DFT results

| Formula | Symmetry | Theory | Vibrational free energy (50 K) [meV/atom] | Vibrational free energy (100 K) [meV/atom] | Vibrational free energy (200 K) [meV/atom] | Vibrational free energy (298 K) [meV/atom] | Vibrational free energy (600 K) [meV/atom] | Vibrational free energy (1000 K) [meV/atom] |
|---|---|---|---|---|---|---|---|---|
| monoclinic BeAs2 | P2_1/c | r2SCAN | 54 | 51 | 39 | 18 | -84 | -276 |
| triclinic C4H6CdClN2O4P | P-1 | r²SCAN+rVV10 | 173 | 171 | 164 | 152 | 93 | -27 |
| tetragonal Sr3AlO4F | I4/mcm | r2SCAN | 55 | 53 | 41 | 19 | -83 | -276 |
| rhombohedral Ba3YScS6 | R-3c | r²SCAN+rVV10 | 32 | 28 | 9 | -20 | -153 | -389 |
| CsMgSb | P4/nmm | r²SCAN+rVV10 | 21 | 13 | -15 | -55 | -222 | -503 |
| AuAlSe2 | Ibam | r²SCAN+rVV10 | 31 | 25 | 1 | -33 | -180 | -434 |
| orthorhombic AgCuS | Cmcm | r2SCAN | 27 | 19 | -7 | -45 | -203 | -471 |
| tetragonal ZnMn2F6 | P4_2/mnm | r²SCAN+U | 45 | 43 | 30 | 8 | -101 | -304 |